DFT results

Task: estimate the HSE06 ΔSCF on r2SCAN+rVV10 geometries result for an I atom (bonded to Zr of the surface; accepting 2 H bonds from O) of reacted HI (split into I (on Zr) and H (on O)) on hydroxylated monoclinic ZrO2(-111), with 4.5 bridging OH per nm² (coverage 0.75 per nm²) (remark: not checked against measurements; other products may be lower).
Answer: I 3d5/2 BE shift (reference: I attached to H in HI vapor) -3.85 eV

Task: estimate the rev-vdW-DF2 result for the reaction Si3H8* → SiH3SiH2SiH2* + H* on Si-terminated PtSi(011) (axes b < a < c) precovered with 3.8 CH3 per nm² (lateral cell area: 1.58 nm²) (remark: not checked against measurements).
Answer: ΔE of reaction with adsorbates at infinite separation -1.33 eV

Q: What does r2SCAN+rVV10//rev-vdW-DF2 give for the conversion of adsorbed HCHO to adsorbed HCO plus adsorbed hydrogen on Ru(0001) covered beforehand by 2.9 TMM per nm² (1.02 nm² cell, tmm: trimethylenemethane) (remark: not checked against measurements; an adsorbed state may be short-lived)?
A: The ΔE of reaction with adsorbates at infinite separation is -0.27 eV.

Q: What does PBEsol ΔSCF on HSE06 geometries give for an O atom (bonded to 1 Ga at 1.79 Å, 1 Zn at 1.95 Å and 1 In at 2.23 Å; 2.7 Å from the defect's centre; 5.0 Å into the amorphous InGaZnO4 from the interface) at an O vacancy (charge +2; 6.3 Å into the amorphous InGaZnO4 from the interface) in a stack of non-crystalline HfO2 layer over a non-crystalline InGaZnO4 underlayer (remark: atoms' shifts narrowly missed their lab check; one small model of the interface; includes a wider rearrangement of the stack; atoms move off their sites)?
A: The O 1s chemical shift from the average binding energy in the bulk-like region of the amorphous InGaZnO4 in the absence of the defect is 0.03 eV, the initial-state (IS) core-level shift ΔE_IS of O 1s, with the mean binding energy inside the defect-free amorphous InGaZnO4 taken as zero is 0.00 eV and the final-state contribution to the O 1s core-level shift relative to the mean line inside defect-free amorphous InGaZnO4 is 0.03 eV.

Q: What does HISS give for Cl on O's site in amorphous InGaZnO4 of low density (5.53 g/cm³) (at an O site originally bonded to Ga at 1.81 Å, Ga at 1.90 Å, In at 2.14 Å) (remark: a learned potential made the glass; not checked against measurements; one site in one model)?
A: The Fermi level, counted upwards from the conduction band minimum, at which the ion takes two electrons and parts into a neutral O vacancy and a distant ion (charge +1) is -0.06 eV.

Task: estimate the PBE0-D3(BJ) on r2SCAN+rVV10 geometries result for one Kr atom in Sc2O3 in the amorphous state (lowest-energy site in one cell, centered 0.98 Å from the nearest atom of the pristine glass, shortest contact Kr–O 2.66 Å) (remark: not checked against measurements; a learned potential made the glass; bonds of the glass change).
Answer: incorporation energy E_inc (free-gas reference, negative means bound) 2.53 eV

Task: estimate the DFT-HSE06 result for a Na-on-Mg substitution adjacent to a H interstitial in MgO (charge -1, spin 1/2, about C3v symmetry, nucleus: Mg with 1 H at 1.86 Å and 6 O at 2.09 to 2.19 Å, 1.86 Å from the atom with the most spin, mean of 3 alike) (remark: this charge is never the stable one).
Answer: Voronoi atomic spin population ρ 0.000 electrons, atomic s spin population ρ_s (PAW sphere) -0.001 electrons, local p-channel spin population (PAW-sphere projection) 0.001 electrons and integrated d spin density inside the atomic PAW sphere 0.003 electrons

Q: What does RPBE on r2SCAN+rVV10 geometries give for a shorted capacitor of polar (Pca21) Hf0.5Zr0.5O2 (001) between W(110) electrodes (8 cation planes thick, ordered alloy, bcc W strained to fit the film, abrupt single-domain model, polarization counted from cubic fluorite, with Mo in place of all the outermost cations and 1 O added for each outermost cation at its top interface, polarized away from the top interface) (remark: the same calculation in HSE06 missed its lab check; sensitive to spin)?
A: The electron injection barrier at the electrode from which the polarization points away is 1.99 eV, the electron Schottky barrier height with polarization pointing toward the interface is 1.83 eV, the Φ_p (P pointing away from the interface) is 2.19 eV and the hole barrier Φ_h at the interface with positive bound polarization charge is 2.35 eV.